{"formula": "[ReO2(C6H6O7)(OH)(H2O)] dissolved in water", "case": "distorted octahedral, singlet, ligand bound by 1 alcohol O and 1 carboxyl O, protonated at carboxyl O ×2; ligand, in any protonation state: citrate", "xc": "ωB97M-V/SMD//B3LYP-D4 with no outer waters", "IAO partial charge of Re [e]": 2.24, "net IAO charge of the citrate ligand [e]": -0.93, "average oxo ligand charge (IAO) [e]": -0.54, "partial charge on the hydroxide ligand from intrinsic atomic orbital analysis [e]": -0.32, "q_IAO(H2O ligand) [e]": 0.09, "charge of the most positive hydrogen atom in the intrinsic atomic orbital basis [e]": 0.436}